compound; space group; method; result
rhombohedral NiAl₂TiO₆; R3; r²SCAN+U; crystal density 4.59 g cm⁻³
orthorhombic BeSc₂S₄; Pnma; DFT-r2SCAN; "crystal density 2.76 g cm⁻³; energy relative to competing phases 29 meV/atom; E_coh 5.27 eV atom⁻¹"
orthorhombic HfW₂O₆; Pbcn; DFT-r2SCAN; "crystal density 10.40 g cm⁻³; energy relative to competing phases 170 meV/atom; E_coh 6.87 eV atom⁻¹; density of states at the Fermi level 0.05 per eV per atom"
rhombohedral BaHf₂TiN₄; R-3m; DFT-r2SCAN; "crystal density 9.60 g cm⁻³; energy relative to competing phases 106 meV/atom; E_coh 6.47 eV atom⁻¹; density of states at the Fermi level 0.29 per eV per atom"
cubic Ba₂ScPaO₆; Fm-3m; DFT-r2SCAN; "crystal density 6.85 g cm⁻³; energy relative to competing phases 5 meV/atom; E_coh 6.78 eV atom⁻¹"
Sc2ZrGe5Te; Pmmn; DFT-r2SCAN; "crystal density 6.16 g cm⁻³; energy relative to competing phases 67 meV/atom; E_coh 4.61 eV atom⁻¹; density of states at the Fermi level 0.35 per eV per atom"
monoclinic Y₂GaVO₆; P2₁/c; DFT-r2SCAN; "crystal density 5.91 g cm⁻³; energy relative to competing phases 15 meV/atom; E_coh 6.43 eV atom⁻¹"
orthorhombic WRe; Amm2; DFT-r2SCAN; "crystal density 19.85 g cm⁻³; energy relative to competing phases 50 meV/atom; E_coh 7.72 eV atom⁻¹; density of states at the Fermi level 0.71 per eV per atom"